* arsenic vacancy with an added sulfur atom near the interface of Al₂O₃ deposited on cation-terminated In₀.₅Ga₀.₅As(001), 2.0 Å into the In₀.₅Ga₀.₅As from interface 1, its upper cation-terminated (001) face against Al₂O₃: HSE06 hybrid DFT (remark: one site in one model; includes a wider rearrangement of the stack; not checked against measurements) energy gain on capture of a free S atom (positive if bound) without change of the charge state +1 5.08 eV, energy gain on capture of a free S atom (positive if bound) without change of the charge state 0 4.38 eV, energy gain on capture of a free S atom (positive if bound) without change of the charge state -1 3.74 eV, sulfur binding energy referenced to the free atom (Fermi energy at the In₀.₅Ga₀.₅As valence-band maximum, positive if favourable) 5.08 eV, BE w.r.t. free S atom (positive = bound, midgap EF in In₀.₅Ga₀.₅As) 5.08 eV, binding energy relative to an isolated S atom with the Fermi level at the conduction band minimum of In₀.₅Ga₀.₅As (positive = bound) 5.08 eV
* S-decorated O vacancy near the interface of amorphous Al₂O₃ on amorphous InGa₃Zn₂O₈, 0.3 Å deep in a-InGa₃Zn₂O₈, measured from interface 1: HSE06 hybrid DFT (remark: one site in one model; includes a wider rearrangement of the stack; a lower structure may be missing; its depth differs with its charge; not checked against measurements) energy gain on capture of a free S atom (positive if bound) without change of the charge state +2 1.18 eV
* SiO2 on Si0.75Ge0.25(001) strained to Si, Si dangling bond (backed by two Si and one Ge, a centre of the Pb family) with added S near the interface, 0.9 Å into the Si0.75Ge0.25 from interface 1: r2SCAN meta-GGA (remark: one site in one model; the site was built around H, so may be tight; a lower structure may be missing; the passivant also bonds to other atoms; the defect moves or rebonds away from this site; not checked against measurements) energy gain on capture of a free S atom (positive if bound) without change of the charge state +1 3.67 eV
* Si dangling bond (backed by two O and one Si) with added S near the interface of SiO2 on Si(001) (model 2), 0.9 Å deep in a-SiO₂, measured from interface 1: r2SCAN meta-GGA (remark: one site in one model; the defect moves or rebonds away from this site; the site was built around H, so may be tight; a lower structure may be missing; the passivant also bonds to other atoms; includes a wider rearrangement of the stack; not checked against measurements) binding energy relative to an isolated S atom with the Fermi level at Si midgap (positive = bound) 3.14 eV, energy gained on binding a free sulfur atom when the Fermi level lies at the conduction band minimum of silicon 3.90 eV